{"formula": "BaTiO3", "sg": "C2221", "case": "Bi substituting for Ba (site 1 of 2), 1 in 6", "xc": "PBEsol", "substitution energy E_sub [eV]": 5.30}
{"formula": "La2Cr4SiGe3C2", "sg": "I4mm", "xc": "PBEsol", "magnetic moment [μB/atom]": 0.14}
{"formula": "rhombohedral Au2GeSb(11-20)", "sg": "R-3m", "case": "4.0 Å slab", "xc": "PBEsol", "calculated bandgap [eV]": 0.00}
{"formula": "orthorhombic Ca2IrPdZn", "sg": "Imm2", "xc": "PBEsol", "cell volume per atom [Å3/atom]": 20.2}
{"formula": "tetragonal Ta3In", "sg": "P4/mmm", "xc": "HSE06", "average DOS within approximately ±0.4 eV of the Fermi level [states/eV per atom]": 0.426}
{"formula": "monoclinic HfZr3NbN5", "sg": "Cm", "case": "C substituting for N (site 5 of 5), site fraction 1/15", "xc": "PBEsol", "average DOS within approximately ±0.4 eV of the Fermi level [states/eV per atom]": 0.331}
{"formula": "TiSn4Se10", "case": "neutral vacant Se site (site 5 of 5) in a sheet, periodic cell with 30 atoms", "xc": "vdW-DF3-opt1", "workfunction [eV]": 5.34}
{"formula": "monoclinic NaTaBr6", "sg": "C2/m", "case": "two-dimensional crystal, layer count 1", "xc": "HISS+SOC", "remark": "doubtful", "electron effective mass [m0]": 1.48}
{"formula": "monoclinic Pb3S2Se(010)", "sg": "P21/m", "case": "6.3 Å slab", "xc": "HSE06", "electron affinity [eV]": 3.69}
{"formula": "hexagonal Ba2Sr3Ga5Sn", "sg": "P-6m2", "case": "neutral native Ba interstitial, periodic cell with 33 atoms", "xc": "HISS", "average DOS within approximately ±0.4 eV of the Fermi level [states/eV per atom]": 0.212}
{"formula": "rhombohedral Y2CS", "sg": "R-3m", "xc": "PBEsol0", "calculated maximum bandgap in the neighbourhood of the Fermi energy [eV]": 1.003, "calculated HOMO-LUMO energy gap ΔEHL [eV]": 1.003}
{"formula": "tetragonal LaRh4Ge2", "sg": "P42/mnm", "xc": "PBEsol", "formation energy from the elements [eV/atom]": -0.70}
{"formula": "Sr2ZnPAs", "sg": "Cmc21", "case": "(100) surface, 8.4 Å film", "xc": "GAM", "ionization potential [eV]": 3.12}
{"formula": "monoclinic Mo12PtAg2Al", "sg": "P2/m", "case": "neutral Mo-on-Ag antisite defect (site 2 of 2), 32-site supercell, all Δμ = 0 relative to the elemental phases", "xc": "BEEF-vdW", "remark": "doubtful: it includes the strain energy of another functional's geometry", "formation energy [eV]": -1.53}
{"formula": "ScZrTi2P2", "sg": "I4mm", "case": "neutral P vacancy (next to 4 Sc, 4 Ti and 1 Zr), 30-atom cell, from the pure elements", "xc": "PBEsol", "formation energy [eV]": 4.90}
{"formula": "alpha-AgGaO2", "sg": "R-3m", "case": "Ge substituting for O, site fraction 1/14", "xc": "rSCAN", "remark": "doubtful: it includes the strain energy of another functional's geometry", "substitution energy E_sub [eV]": 7.10}